Calculated properties

With B2GP-PLYP-D3(BJ)//ωB97X-D3(BJ), we obtain for the gas-phase dissociative electron attachment e⁻ + Al(NMe3) → Al⁻ + NMe3 (remark: not checked against measurements) a thermochemical threshold energy at 0 K of 0.34 eV.